Crystal	Space group	Functional	Computed band gap E$_{g}$ [eV]
orthorhombic AgK$_{3}$O$_{2}$	Ibam, no. 72	HSE	3.1
wurtzite BSb	-	HSE	1.4